Simulation summary

## Ni$_2$CuAl$_4$ (I4/mmm)
DFT (PBEsol) results
lowest optical phonon at the zone centre (negative if imaginary): 86.78 cm⁻¹
resistivity from phonons at 300 K (in the basal plane): 7.463 μΩ cm
resistivity from phonons at 300 K (along c): 8.037 μΩ cm
electron-phonon coupling constant λ: 0.283
electrons' mean free path at 300 K: 14.16 nm

## wurtzite MgSe
r2SCAN meta-GGA results
lowest optical phonon at the zone centre (negative if imaginary): 60.67 cm⁻¹
mean lattice thermal conductivity at 300 K: 25.16 W/(m K)
lattice thermal conductivity across the c axis at 300 K: 23.94 W/(m K)
lattice thermal conductivity along the c axis at 300 K: 27.61 W/(m K)
mean lattice thermal conductivity at 300 K with a single isotope of each element: 27.84 W/(m K)

## Ga2S2Te (Cc), +1.5% uniaxial strain along [100]
PET-MAD-S 1.6 (machine-learned potential) results
lowest optical phonon at the zone centre (negative if imaginary): 55.37 cm⁻¹

## PbWO$_3$ (Pm-3m)
DFT-LDA results
lowest optical phonon at the zone centre (negative if imaginary): 63.02 cm⁻¹

## HfSeTe (P3m1), at a pressure of 1.5 GPa
optB88-vdW results
lowest optical phonon at the zone centre (negative if imaginary): 88.79 cm⁻¹

## Mg$_2$Sc$_2$Cu$_3$ (R-3m)
PET-MAD-S 1.6 (machine-learned potential) results
lowest optical phonon at the zone centre (negative if imaginary): 86.64 cm⁻¹

## ScAgZnAl (F-43m)
DFT (PBEsol) results
lowest optical phonon at the zone centre (negative if imaginary): 121.0 cm⁻¹
electron-phonon coupling constant λ: 0.302
electrons' mean free path at 300 K: 10.38 nm

## TiAu$_4$ (I4/m), +2.4% isotropic strain within the (110) plane
PET-OMAD-S (machine-learned potential) results
lowest optical phonon at the zone centre (negative if imaginary): 70.10 cm⁻¹

## Ba$_3$SrAg$_4$Se$_6$ (Cm)
DFT (PBEsol) results
lowest optical phonon at the zone centre (negative if imaginary): 37.85 cm⁻¹

## Nb2CSe2 (R-3m)
r2SCAN+D3(BJ) results
lowest optical phonon at the zone centre (negative if imaginary): 110.1 cm⁻¹

## CsInS2 (I-4m2)
SG4 results
lowest optical phonon at the zone centre (negative if imaginary): 57.78 cm⁻¹

## Zn$_7$Sb (P-6m2)
MACE-MPA-0 (machine-learned potential) results
lowest optical phonon at the zone centre (negative if imaginary): -30.32 cm⁻¹

## In$_4$GaAl$_3$P$_8$ (P-4m2)
DFT (PBEsol) results
lowest optical phonon at the zone centre (negative if imaginary): 44.55 cm⁻¹
mean electronic relative permittivity: 9.905
mean lattice thermal conductivity at 300 K: 29.98 W/(m K)
lattice thermal conductivity across the c axis at 300 K: 34.95 W/(m K)
lattice thermal conductivity along the c axis at 300 K: 20.03 W/(m K)
mean lattice thermal conductivity at 300 K with a single isotope of each element: 30.16 W/(m K)

## NbPd$_2$ (Immm), -3% isotropic strain within the (100) plane
PET-OMat-S (machine-learned potential) results
lowest optical phonon at the zone centre (negative if imaginary): 139.3 cm⁻¹

## NaLi3Be2S4 (Cm)
DFT (PBEsol) results
lowest optical phonon at the zone centre (negative if imaginary): 98.99 cm⁻¹

## MgGa$_2$Se$_2$Te$_2$ (C2)
MACE-MPA-0 (machine-learned potential) results
lowest optical phonon at the zone centre (negative if imaginary): 60.63 cm⁻¹